Calculated properties

r²SCAN run on Cu diffusion along the (11-24)[1-100] symmetric tilt grain boundary in hcp Ru (remark: this method missed its lab check) finished: segregation energy from its most stable site in bulk Ru (negative if bound) = -0.59 eV